Al6P3AsSb2 (#6), with the lattice vectors of Ga6P3AsSb2 / GGA-PBEsol / mean NN distance: 2.417 Å / average nearest-neighbor distance at the 4-coordinate Al site: 2.474 Å
FeSn (#191), with the lattice vectors of FeGe / GGA-PBE / D(E) averaged from about 0.2 eV below to about 0.2 eV above EF: 0.847 states/eV per atom / spin polarization near the Fermi level: -64.51 % / largest local spin magnetic moment μ_spin: 1.286 μB [expt.: unstrained FeSn (B35, P6/mmm): ordered moment 1.5 μB (for Fe, 77 K)]
Sr3Cd (#225) / PBE+D3 / volume per atom: 40.3 A^3/atom
Ga3AlAs4 (Cm), -1.5% biaxial strain in the (010) plane / GFN1-xTB (tight binding) / E_strained − E_unstrained: 3.693 meV/atom / direction-averaged in-plane stress σip (positive for tension): -1.696 GPa
RuCoCuAl3 (#38), +2.4% strain along [100], no Poisson relaxation / CHGNet 0.3.0 (machine-learned potential) / E_strained − E_unstrained: 4.093 meV/atom / stress along the uniaxial loading direction (positive for tension): 4.283 GPa
Na3InF6 (#225) / SevenNet-0 (machine-learned potential) / volume per atom: 15.7 A^3/atom
orthorhombic MnNiGe / GGA-PBE / volume per atom: 13.1 A^3/atom
Ba2SrTi3O9 (P4mm), +3% biaxial strain in the (100) plane / rigid-ion Morse (force field) (remark: doubtful) / E_strained − E_unstrained: 14.17 meV/atom / direction-averaged in-plane stress σip (positive for tension): 5.771 GPa
ScFeRh (#74), biaxially strained by +3% in the (001) plane / GGA-PBE / volume per atom: 15.9 A^3/atom
GeSc2Se2Te2 (R3m) / GGA-PBEsol / volume per atom: 27.0 A^3/atom
SnGe (#44) / LDA / E_f: 0.05 eV atom⁻¹
Ba2SrMn2O6 (#139) / PBE+U / theoretical band gap on the k-point mesh, which may exceed the true gap (0 if below 0.1 eV): 0.00 eV